Simulation summary

formula  symmetry  case  theory  remark  result
elementary step SiI3CH2CHCH2* → CH2CHCH2* + SiI3* on Ni-terminated δ-phase Ni2Si(100) (b < a < c setting)  -  -  RPBE//rev-vdW-DF2  only an estimate, as no saddle converged  activation barrier relative to the adsorbed reactant 0.61 eV; TS energy vs. gas-phase reactant -0.14 eV
germanium  No. 227  B_Ge at the ISF on the (111) plane, charge state -1  r²SCAN (VASP)  -  boron Bader net charge at the nearest site to the fault plane -0.3 e; minimum B–Ge separation for the site nearest the fault plane 2.152 Å; distance of the B atom from its nominal position when occupying the site nearest the fault plane 0.01 Å; net atomic charge of B from Bader analysis, far from the fault -0.3 e; distance from B to its nearest Ge neighbor in the bulk-like region far from the fault 2.155 Å; distance of the B atom from its ideal site in the bulk-like region far from the fault 0.00 Å